With r2SCAN meta-GGA, we obtain for orthorhombic TiCuGe in Pnma a formation energy of -0.46 eV/atom.
With r2SCAN meta-GGA, we obtain for B2 AgCd a formation energy of -0.07 eV/atom. In the lab, AgCd (Pm-3m) shows a formation enthalpy of -10.9 kJ/mol (298 K).
Calculations on triclinic Hf3SnO8 in P-1 with r2SCAN meta-GGA yield a formation energy of -3.28 eV/atom.
With r²SCAN+rVV10, we obtain for trigonal NiRh2Zn3 in P-3m1 a formation energy of -0.39 eV/atom.
With r²SCAN+U, we obtain for tetragonal Sr16FeCr7Sb8O48 in I4/m a formation energy of -2.60 eV/atom.
With r2SCAN meta-GGA, we obtain for tetragonal BaMg2GaSi in I4mm a formation energy of -0.40 eV/atom.
With r2SCAN meta-GGA, we obtain for orthorhombic Ba4Ti3O10 in Fmm2 a formation energy of -3.35 eV/atom.
With HSEsol, we obtain for triclinic Ti7VO8(SO4)8 in P1 a formation energy of -2.21 eV/atom.
Calculations on NaErCl4 in P2/c with r2SCAN meta-GGA yield a formation energy of -2.46 eV/atom.
With r2SCAN meta-GGA, we obtain for triclinic K24Ag7GaF48 in P-1 a formation energy of -2.44 eV/atom.
Calculations on Ti3C2N in Immm with DFT (PBEsol) yield a formation energy of -1.28 eV/atom.
Calculations on Mg3AlMo4N8 in P63/mmc with r2SCAN meta-GGA yield a formation energy of -0.98 eV/atom.